Relaxed structures from a DFT study of the gas-phase ligand exchange Al(C2H5)3 + SiCl(CH3)3 → Al(C2H5)2Cl + Si(CH2CH3)(CH3)3

They can include metastable forms and fragments. Learned potentials proposed many of the starting structures.

The products' complex (1 Al, 9 C, 1 Cl, 24 H and 1 Si atoms, singlet), relaxed in ωB97X-D3(BJ):
36
pbc="F F F"
Al -1.75 -1.277 -0.289
C 0.434 0.032 0.115
H -0.353 0.048 0.893
H -0.016 0.004 -0.896
C 1.423 -1.117 0.327
H 2.207 -1.105 -0.445
H 0.943 -2.108 0.291
H 1.919 -1.032 1.306
C -1.798 -2.329 1.357
H -2.816 -2.765 1.376
H -1.119 -3.197 1.282
C -1.552 -1.566 2.666
H -1.75 -2.182 3.559
H -0.506 -1.223 2.745
H -2.194 -0.671 2.737
C -1.319 -2.004 -2.051
H -0.37 -2.568 -1.989
H -2.087 -2.769 -2.274
C -1.264 -0.984 -3.197
H -2.215 -0.436 -3.292
H -1.05 -1.453 -4.172
H -0.481 -0.223 -3.033
C -0.162 3.007 -0.125
H -0.6 2.851 -1.123
H -0.979 2.915 0.608
H 0.227 4.037 -0.079
Si 1.189 1.767 0.218
C 2.548 1.899 -1.062
H 2.16 1.701 -2.075
H 2.981 2.913 -1.063
H 3.365 1.188 -0.865
C 1.889 2.006 1.936
H 2.694 1.287 2.153
H 1.106 1.882 2.703
H 2.308 3.019 2.047
Cl -3.011 0.449 -0.287

The reactants' complex (1 Al, 9 C, 1 Cl, 24 H and 1 Si atoms, singlet), relaxed in ωB97X-D3(BJ):
36
pbc="F F F"
Al -0.763 -1.23 0.453
C -0.233 -0.863 2.32
H -0.691 0.081 2.666
H -0.732 -1.65 2.922
C 1.268 -0.868 2.648
H 1.472 -0.716 3.722
H 1.809 -0.076 2.103
H 1.744 -1.819 2.36
C -2.329 -0.286 -0.294
H -2.258 0.804 -0.124
H -3.215 -0.595 0.294
C -2.577 -0.578 -1.782
H -2.752 -1.653 -1.954
H -3.448 -0.038 -2.194
H -1.705 -0.307 -2.402
C -0.332 -2.976 -0.351
H -1.186 -3.653 -0.147
H -0.322 -2.867 -1.452
C 0.97 -3.638 0.124
H 1.165 -4.608 -0.367
H 1.847 -2.998 -0.072
H 0.954 -3.824 1.211
C 2.532 2.767 -0.992
H 2.51 3.869 -0.962
H 2.918 2.458 -1.976
H 3.232 2.416 -0.219
Si 0.826 2.092 -0.701
C 0.195 2.485 0.995
H 0.878 2.115 1.773
H 0.111 3.579 1.1
H -0.797 2.045 1.169
C -0.359 2.557 -2.048
H -0.488 3.652 -2.065
H -1.344 2.095 -1.89
H 0.019 2.241 -3.032
Cl 1.081 -0.011 -0.832
